{"compound": "cubic ZnTe", "system": "+2% [111] uniaxial strain", "method": "PBEsol", "remark": "doubtful", "uniaxial stress (tension positive) [GPa]": 1.684}
{"compound": "wurtzite ZnO", "system": "+1% [0001] uniaxial strain", "method": "LDA+U", "remark": "doubtful", "uniaxial stress (tension positive) [GPa]": 1.668}
{"compound": "GaBPSb", "space_group": "P3m1, No. 156", "system": "-1.5% [0001] uniaxial strain", "method": "PBEsol", "remark": "doubtful", "uniaxial stress (tension positive) [GPa]": -3.676}
{"compound": "α-MgH2", "space_group": "P4_2/mnm, No. 136", "system": "uniaxially strained by +1% along [110], zero transverse strain", "method": "PBEsol", "remark": "doubtful", "uniaxial stress (tension positive) [GPa]": 1.004}
{"compound": "MgZn2O3", "space_group": "I4/mmm, No. 139", "system": "-2.25% [001] uniaxial strain", "method": "PBEsol", "remark": "doubtful", "uniaxial stress (tension positive) [GPa]": -4.819}
{"compound": "SnSiO4", "space_group": "I-4", "system": "-3.6% uniaxial strain along [001], other dimensions held", "method": "rigid-ion Morse (force field)", "uniaxial stress (tension positive) [GPa]": -2.523}